Calculated properties

According to HSE06, the vacancy–vacancy complex (V_{Zn}–V_{O}) in ZnGaInO4 in P2/m (cation-ordered structure, O site coordinated by 2 Ga + 2 Zn, average distance 1.99 Å, total magnetic moment 0 μB for q = +2 and 1 μB for q = +1, metastable configuration for q = +2) (remark: may be a broken-symmetry spin state; one charge is never the lowest (negative U)) has a transition level above valence band (+2/+1) of 0.34 eV and a transition level below conduction band (+2/+1) of 2.68 eV.
At the r²SCAN with spin–orbit coupling + Boltzmann transport with a constant mean free path level, SnPdMgLi in F-43m (r2SCAN-optimized geometry) (remark: the same calculation in r2SCAN missed its lab check) shows an apparent carrier density from the size of the mean Hall coefficient at 295 K of 2.40 ×10²² cm⁻³ and a Hall mobility at 295 K per nm of mean free path of 2.14 cm²/(V s).